- amorphous InGaZnO4 (a-InGaZnO4), O atom (bonded to 1 In, 1 Ga and 2 Zn; 3.75 Å from the defect) at interstitial H (charge +1; as a hydroxyl; nearest metals Zn at 2.5 Å, In at 2.6 Å, Ga at 3.0 Å, In at 3.0 Å and In at 3.2 Å): r2SCAN (remark: not checked against measurements; a learned potential made the glass; includes a lasting rearrangement of the glass; without the cell's charged background, about 0.2 eV higher per unit of positive charge; with the core hole its sign may differ) initial-state O 1s binding-energy shift (relative to its element's mean in the defect-free film) 0.57 eV, initial-state O 1s binding-energy shift (relative to the same atom without the defect) -0.08 eV